C5FeO5 in C2/c, no. 15 (at 3 GPa) was studied in HSE06+D3(BJ), where its calculated direct band gap equals 4.755 eV.
Within r²SCAN, ScBiS3 in R3c (+2% biaxial strain in the (0001) plane) (remark: doubtful: two programs disagree under PBEsol) is found to have a directionally averaged hole effective mass (harmonic mean) of 1.039 m₀.
Li2ReCl6 in P-31m, no. 162 (on the lattice of Li2ReBr6) was studied in rVV10, where its VRH shear modulus G equals 3.68 GPa, its Hill-averaged Young's modulus equals 8.27 GPa, its single-crystal elastic constant C11 equals 23.30 GPa, its single-crystal elastic constant C12 equals 6.60 GPa, its single-crystal elastic constant C13 equals -1.93 GPa and its single-crystal elastic constant C33 equals 2.07 GPa.
NaBaZnSb in F-43m, no. 216 was studied in HSE06, where its formation energy equals -0.55 eV/atom.
Within MS2, Cd5Sn3 in P4/mmm, no. 123 is found to have a calculated energy band gap of 0.00 eV.
TiPt3Al5 in Imm2, no. 44 (+3% uniaxial strain along [100]) was studied in r²SCAN, where its near-Fermi-level density of states (DOS, window half-width ≈ 0.2 eV) equals 0.526 states/eV per atom, its strain energy per atom equals 7.362 meV per atom and its uniaxial tensile stress (negative in compression) equals 4.905 GPa.
Within r²SCAN, BaAgBr6 in R-3m, no. 166 is found to have a ρ_calc of 4.755 g/cc, an average nearest-neighbor distance of 2.718 angstrom, a cell length a of 10.39 angstrom, a lattice constant c of 8.123 angstrom and an average first-shell bond length around the Br site of 2.632 angstrom.
Within PBEsol, ZrAu8 in I4/mmm is found to have a near-Fermi-level density of states (DOS, window half-width ≈ 0.2 eV) of 0.532 states/eV per atom.
Within DD-RSH-CAM, Sc2TaNbO8 in P2, no. 3 is found to have a calculated energy band gap of 6.32 eV.
Within GLLB-SC, zinc-blende BeTe (-2.4% uniaxial strain along [110]) is found to have a directionally averaged hole effective mass (harmonic mean) of 0.296 m₀.
Within HSE06, Ba2CoCuN2 in Pmmm, no. 47 is found to have a near-Fermi-level density of states (DOS, window half-width ≈ 0.4 eV) of 0.155 states/eV per atom and a largest single-site spin moment (m_max) of 1.785 Bohr magnetons.
Within r2SCAN0, Bi2InSe4Cl in C2/m, no. 12 is found to have a calculated direct band gap of 2.845 eV.
HfZr4N5 in I4/mmm, no. 139 (+2.25% biaxial strain in the (110) plane, other dimensions held) was studied in r²SCAN, where its near-Fermi-level density of states (DOS, window half-width ≈ 0.2 eV) equals 0.331 states/eV per atom, its strain energy per atom equals 23.17 meV per atom and its average of the two in-plane principal stresses (tension taken as positive) equals 13.28 GPa.
Within r2SCAN+rVV10, PbSnO3 in C2/m is found to have a photon energy at which the absorption coefficient reaches 10 μm⁻¹ of 3.216 eV, a reflectance R at λ = 589 nm of 16.82 %, a refractive index at 589 nm of 2.390, an absorption index k at 589 nm of 0.000, a refractive index at 193 nm of 2.185 and an absorption index k at 193 nm of 1.104.
Within PET-OMat-S (machine-learned potential), In2B3N5 in I-4m2 (at 2 GPa) is found to have an average volume per atom of 9.1 A^3/atom.
Within HSE06, Rb2NaFeBr6 in Fm-3m, no. 225 (on the lattice of Cs2NaFeBr6) is found to have a largest single-site spin moment (m_max) of 4.038 Bohr magnetons.
Within OFR2, WMo3P6Sb2 in Cm, no. 8 (remark: doubtful: it includes the strain energy of another functional's geometry) is found to have a formation energy of -0.31 eV/atom.
Within r2SCAN+rVV10, Ru2SiGe in P3m1 (remark: doubtful: it includes the strain energy of another functional's geometry) is found to have a ΔE relative to the P-3m1 configuration of 8.411 meV per atom.
Within PBEsol, AgFeO2 in P6_3/mmc, no. 194 (spins up-down-up-down) is found to have an average nearest-neighbor distance of 1.967 angstrom.
Within r²SCAN, PtIn2 in I4/mcm (on the lattice of RhIn2) is found to have an average nearest-neighbor distance of 2.819 angstrom and an average distance from the Pt site to its 10 nearest neighbors of 2.847 angstrom.
Within r²SCAN, Ta2Mn3Al in P4/mmm, no. 123 (-2.4% biaxial strain in the (110) plane) is found to have a magnetic moment of 0.72 μ_B/atom.
Nb2CoAl4 in Cm, no. 8 (spins alternating (010) planes) was studied in HSE06, where its calculated energy band gap equals 0.00 eV.
La2Au6Al in P-3m1, no. 164 was studied in HISS (remark: doubtful), where its near-Fermi-level density of states (DOS, window half-width ≈ 0.2 eV) equals 0.331 states/eV per atom.
Mn3Fe2Co in Cm was studied in PBEsol, where its magnetic moment equals 1.53 μ_B/atom.
Within WC, CuAu-ordered Ga2PAs (+2% biaxial strain in the (001) plane, other dimensions held) is found to have a calculated direct band gap of 0.582 eV. Measurements on GaP0.5As0.5 (alloy, F-43m) find a smallest direct gap of 2.04 eV (polycrystal, 1e+17 carriers per cm³, 300 K, electroreflectance).
YRuPt in Imma, no. 74 was studied in HLE17, where its near-Fermi-level density of states (DOS, window half-width ≈ 0.2 eV) equals 0.739 states/eV per atom.
Within PBEsol+DMFT, BaMoPO6 in P-31c, no. 163 is found to have a highest long-lived on-site d-electron moment in the paramagnetic (PM) phase of 0.907 Bohr magnetons and a largest instantaneous d-shell magnetic moment of 1.653 Bohr magnetons.
Within SCAN, MgBe2S3 in Cc, no. 9 is found to have a median energy of optical transitions of 7.793 eV.
Zr3Te2 in I4/mmm, no. 139 was studied in PBEsol (remark: doubtful: it includes the strain energy of another functional's geometry), where its formation energy equals -0.75 eV/atom.
Within HSE06, MnPd2Al4 in R-3m, no. 166 is found to have a calculated energy band gap of 0.00 eV.
K5PtAuO2 in P4/mmm, no. 123 was studied in r²SCAN, where its bulk modulus B equals 26 GPa.
Be3Zn3Se4Te2 in P3m1, no. 156 was studied in PBEsol, where its calculated direct band gap equals 0.932 eV.